compound & symmetry & system & method & ΔH_f [eV/atom] \\
\hline
tetragonal Ti₂HfCN₂ & No. 139 & - & vdW-DF-cx & -1.77 \\
tetragonal BAlN₂ & No. 115 & - & DFT (PBEsol) & -1.09 \\
trigonal CaMg₂Bi₂ & No. 164 & - & DFT (PBEsol) & -0.57 \\
Heusler YPd₂In & - & - & DFT (PBEsol) & -0.83 \\
tetragonal GaAl₂PAs₂ & No. 119 & - & DFT (PBEsol) & -0.43 \\
orthorhombic SrPd & No. 63 & - & vdW-DF2 & -0.94 \\
tetragonal ZrInN₂ & No. 129 & 2 + 2 superlattice & DFT (LDA) & -1.22 \\
orthorhombic TiMoCu₂ & No. 47 & - & vdW-DF2 & 0.10 \\
cubic MoNiAl₂ & No. 225 & - & DFT (LDA) & -0.22 \\
tetragonal YNi₂B₂C & No. 139 & - & PET-OMat-S (machine-learned potential) & -0.54 \\
Ta2VN3 & P-6m2 & - & DFT (PBEsol) & -1.30 \\
tetragonal TiTaCu₂ & No. 123 & - & DFT (LDA) & 0.06 \\
Li2CuGe & F-43m & - & DFT (PBEsol) & -0.33 \\
D019 Ni3Zr & P63/mmc & - & PET-OMat-S (machine-learned potential) & -0.47 \\
hexagonal NbWAlC & No. 186 & - & DFT (PBE) & -0.32 \\
Al3PAsSb & Imm2 & - & DFT (PBEsol) & -0.33 \\